Calculated properties

Calculations on Ni5Cu (P4/mmm, tetragonal) with HSE06 hybrid DFT yield a magnetic moment of 0.63 μB/atom.